Calculated properties

DFT (PBE) gives a freestanding sheet of CdMnBrCl$_{3}$ (remark: doubtful: it includes the strain energy of another functional's geometry) a mixing energy relative to isostructural CdMnCl$_{4}$ and CdMnBr$_{4}$ sheets of 1.125 meV per atom.